ordered In0.75Al0.125Ga0.125P (P1) was studied in WC (remark: doubtful: it includes the strain energy of another functional's geometry), where its E$_{mix}$ (ref. In$_{3}$GaP$_{4}$ and In$_{3}$AlP$_{4}$, both Cm) equals 0.260 meV atom⁻¹.